We ran GGA-PBEsol on rock-salt lead monotelluride (+3.6% uniaxial strain along [111]) (remark: doubtful) and found that its ⟨ε_∞⟩ is 29.82 and its isotropically averaged refractive index n(λ → ∞) is 5.461. Experiment gives unstrained PbTe (Fm-3m) a refractive index of 5.66 (at 10000 nm, 300 K). Experiment gives unstrained PbTe (rock-salt, Fm-3m) an electronic permittivity of 32.6.
We ran r²SCAN on CsRbI2 [P-6m2] and found that its ⟨ε_∞⟩ is 2.646, its isotropically averaged refractive index n(λ → ∞) is 1.627 and its signed birefringence (n_ε − n_ω) is 0.043.
We ran r2SCAN+D3(BJ)-ATM on Ba3Sc4O9 [R-3] and found that its ⟨ε_∞⟩ is 4.325, its isotropically averaged refractive index n(λ → ∞) is 2.080 and its signed birefringence (n_ε − n_ω) is 0.056.
When LiScAlBiO6 [R3] (-1.5% uniaxial strain along [1-100]) is calculated with SOGGA, the ⟨ε_∞⟩ is 5.168 and the isotropically averaged refractive index n(λ → ∞) is 2.273.